H2O + Si(OH)(GeH3)(SiH3)2 → Si(OH)2(SiH3)2 + GeH4 (in water), undissociated solutes at 1 mol L⁻¹ in pure water, no explicit solvent molecules by LC-ωPBE-D3(BJ)/SMD//B3LYP-D4 (remark: checked against only a few measurements) -> ΔrG(25 °C) -73.6 kJ mol⁻¹
the aqueous reaction H2O + Si(OH)3(CH2CH2SiH3) → SiH3(CH2CH3) + Si(OH)4, undissociated molecules at 1 mol/L in pure water, no explicit solvent by r2SCAN-D4/SMD//B3LYP-D4 (remark: checked against only a few measurements) -> ΔrG(25 °C) -112.9 kJ mol⁻¹
reaction of Si(OH)3(OSiF(OH)2) with H2O in water to yield SiF(OH)3 and Si(OH)4, undissociated solutes at 1 mol L⁻¹ in pure water, no explicit solvent molecules by LC-ωPBE-D3(BJ)/SMD//B3LYP-D4 (remark: checked against only a few measurements) -> ΔrG(25 °C) 3.6 kJ mol⁻¹
aqueous reaction H3PO4 + Ga(OH)2(OGaF2(H2O))(H2O) → P(O)(OH)2(OGaF2(H2O)) + Ga(OH)3(H2O), undissociated solutes at 1 mol L⁻¹ in pure water, no explicit solvent molecules by PBE0-D3(BJ)/SMD//B3LYP-D4 (remark: checked against only a few measurements) -> ΔrG(25 °C) 10.7 kJ mol⁻¹
the aqueous reaction SiF(NH2)2(NHSiH3) + H2SO4 → SiH3(NH2) + SiF(NH2)2(OS(O)2(OH)), undissociated molecules at 1 mol/L in pure water, no explicit solvent by r2SCAN-D4/SMD//B3LYP-D4 (remark: checked against only a few measurements) -> ΔrG(25 °C) -86.1 kJ mol⁻¹
reaction of Ti(NH2)3(NHTi(NH2)3) with H2O2 in water to yield Ti(NH2)4 and Ti(NH2)3(OOH), undissociated solutes at 1 mol L⁻¹ in pure water, no explicit solvent molecules by ωB97M-V/C-PCM//B3LYP-D4 (remark: checked against only a few measurements) -> ΔrG(25 °C) -9.8 kJ mol⁻¹
HF + Si(OH)3(AsH2) → SiF(OH)3 + AsH3 (in water), undissociated solutes at 1 mol L⁻¹ in pure water, no explicit solvent molecules by ωB97M-V/C-PCM//B3LYP-D4 (remark: checked against only a few measurements) -> ΔrG(25 °C) -128.8 kJ mol⁻¹
reaction of SiF3(OP(O)(OH)2) with HF in water to yield SiF4 and H3PO4, undissociated solutes at 1 mol L⁻¹ in pure water, no explicit solvent molecules by r2SCAN-D4/SMD//B3LYP-D4 (remark: checked against only a few measurements; the continuum hydrates HF too weakly) -> ΔrG(25 °C) -39.6 kJ mol⁻¹
reaction of H3PO4 with Si(OH)3(CH2SiH3) in aqueous solution to form SiH3(CH3) and Si(OH)3(OP(O)(OH)2), undissociated solutes at 1 mol L⁻¹ in pure water, no explicit solvent molecules by ωB97M-V/SMD//B3LYP-D4 (remark: checked against only a few measurements) -> ΔrG(25 °C) -88.3 kJ mol⁻¹, ΔE_elec of reaction -94.1 kJ mol⁻¹
HF + SiF2(OH)(NHSiH3) → SiH3(NH2) + SiF3(OH) (in water), undissociated solutes at 1 mol L⁻¹ in pure water, no explicit solvent molecules by PBE0-D3(BJ)/SMD//B3LYP-D4 (remark: checked against only a few measurements; the continuum hydrates HF too weakly) -> ΔrG(25 °C) -49.2 kJ mol⁻¹
H2O + SiH(OH)2(GeH3) → SiH(OH)3 + GeH4 (in water), undissociated solutes at 1 mol L⁻¹ in pure water, no explicit solvent molecules by ωB97M-V/C-PCM//B3LYP-D4 (remark: checked against only a few measurements) -> ΔrG(25 °C) -118.1 kJ mol⁻¹
HF + Ge(OH)4 → H2O + GeF(OH)3 (in water), undissociated solutes at 1 mol L⁻¹ in pure water, no explicit solvent molecules by PBE0-D3(BJ)/SMD//B3LYP-D4 (remark: checked against only a few measurements; the continuum hydrates HF too weakly) -> ΔrG(25 °C) -20.6 kJ mol⁻¹
SiF3(NHSiH3) + NH2OH → SiF3(ONH2) + SiH3(NH2) (in water), undissociated solutes at 1 mol L⁻¹ in pure water, no explicit solvent molecules by LC-ωPBE-D3(BJ)/SMD//B3LYP-D4 (remark: checked against only a few measurements) -> ΔrG(25 °C) -5.6 kJ mol⁻¹
the aqueous reaction H3PO4 + Si(OH)3(OSiF3) → SiF3(OP(O)(OH)2) + Si(OH)4, undissociated molecules at 1 mol/L in pure water, no explicit solvent by DLPNO-CCSD(T)/CBS//B3LYP-D4 plus ωB97M-V/SMD solvation (remark: checked against only a few measurements) -> ΔrG(25 °C) 24.0 kJ mol⁻¹
SiHF(SiH3)2 + H2O2 → SiHF(SiH3)(OSiH3) + H2O (in water), undissociated solutes at 1 mol L⁻¹ in pure water, no explicit solvent molecules by DLPNO-CCSD(T)/CBS//B3LYP-D4 plus ωB97M-V/SMD solvation (remark: checked against only a few measurements) -> ΔrG(25 °C) -537.2 kJ mol⁻¹
NH2OH + Si(OH)3(OSiF3) → SiF3(ONH2) + Si(OH)4 (in water), undissociated solutes at 1 mol L⁻¹ in pure water, no explicit solvent molecules by PBE0-D3(BJ)/SMD//B3LYP-D4 (remark: checked against only a few measurements) -> ΔrG(25 °C) 19.8 kJ mol⁻¹